h-boron nitride (P63/mmc), pair made of a B monovacancy and a Be dopant on a B site (V_B–Be_B), at the measured lattice, charge -1, spin 1/2, about C1 symmetry, nucleus: B with 3 N at 1.42 to 1.50 Å, 4.08 Å from the atom with the most spin by HSE06 (remark: in a test radical the isotropic part was over 25% off the all-electron value) -> ¹¹B Fermi contact term A_iso 9.05 MHz, A_dip(¹¹B) (A∥ = A_iso + 2A_dip) 1.42 MHz